First-principles data

compound; case; functional; Ga height above the topmost atoms of the clean surface [angstrom]; off-center displacement of Ga [angstrom]; Ga–N NN distance [angstrom]; Ga–Ta NN distance [angstrom]; Bader charge on Ga [e]; max. host atom displacement [angstrom]
substitutional Ga on the Ta site 0.6 Å below the N-terminated ε-TaN(10-11) surface; Ga relaxes off the site; rev-vdW-DF2; 0.31; 1.09; 1.97; 2.81; 0.48; 0.19